DFT results

Calculations on Gd3OSF5 in Pm, No. 6 with r2SCAN yield a Bader partial charge averaged over Gd sites of 2.24 e, a Bader partial charge averaged over O sites of -1.36 e, a Bader partial charge averaged over S sites of -1.32 e and a Bader partial charge averaged over F sites of -0.81 e. Calculations on RbInGa2Br8 in P-3, No. 147 with r²SCAN+rVV10 yield a Bader partial charge averaged over Rb sites of 0.89 e, a Bader partial charge averaged over In sites of 0.77 e, a Bader partial charge averaged over Ga sites of 1.39 e and a Bader partial charge averaged over Br sites of -0.56 e. Calculations on C6H7O3F in P1, No. 1 with r²SCAN+rVV10 yield a Bader partial charge averaged over C sites of 0.53 e, a Bader partial charge averaged over H sites of 0.09 e, a Bader partial charge averaged over O sites of -1.05 e and a Bader partial charge averaged over F sites of -0.69 e. Calculations on Ag2AuZn7 in Cm, No. 8 with r2SCAN yield a Bader partial charge averaged over Ag sites of -0.31 e, a Bader partial charge averaged over Au sites of -0.86 e and a Bader partial charge averaged over Zn sites of 0.21 e. Calculations on Na2CeBiSe4 in P2/m, No. 10 with r²SCAN+rVV10 yield a Bader partial charge averaged over Na sites of 0.86 e, a Bader partial charge averaged over Ce sites of 1.80 e, a Bader partial charge averaged over Bi sites of 1.19 e and a Bader partial charge averaged over Se sites of -1.18 e. Calculations on Rb2PuSe3 in C2/m, No. 12 with r²SCAN+rVV10 yield a Bader partial charge averaged over Rb sites of 0.79 e, a Bader partial charge averaged over Pu sites of 1.85 e and a Bader partial charge averaged over Se sites of -1.14 e. With r2SCAN, we obtain for Zr3RuZn2 in P-3m1, No. 164 a Bader partial charge averaged over Zr sites of 1.32 e, a Bader partial charge averaged over Ru sites of -2.00 e and a Bader partial charge averaged over Zn sites of -0.98 e. Calculations on Ti2CoNiIr2Ga2 in P-4m2, No. 115 with r2SCAN yield a Bader partial charge averaged over Ti sites of 1.50 e, a Bader partial charge averaged over Co sites of -0.16 e, a Bader partial charge averaged over Ni sites of -0.31 e, a Bader partial charge averaged over Ir sites of -1.66 e and a Bader partial charge averaged over Ga sites of 0.40 e. With r2SCAN, we obtain for Y6Au2Se3S in C2/m, No. 12 a Bader partial charge averaged over Y sites of 1.77 e, a Bader partial charge averaged over Au sites of -2.13 e, a Bader partial charge averaged over Se sites of -1.56 e and a Bader partial charge averaged over S sites of -1.67 e. Calculations on Zr4Fe3Ru in P4/mmm, No. 123 with r2SCAN yield a Bader partial charge averaged over Zr sites of 1.31 e, a Bader partial charge averaged over Fe sites of -1.23 e and a Bader partial charge averaged over Ru sites of -1.58 e. Calculations on hexagonal CsMnF3 in P63/mmc, No. 194 with r²SCAN+U yield a Bader partial charge averaged over Cs sites of 0.91 e, a Bader partial charge averaged over Mn sites of 1.64 e and a Bader partial charge averaged over F sites of -0.85 e. Calculations on Hf3Pt3Sb4 in I-43d, No. 220 with r2SCAN yield a Bader partial charge averaged over Hf sites of 1.81 e, a Bader partial charge averaged over Pt sites of -1.63 e and a Bader partial charge averaged over Sb sites of -0.13 e.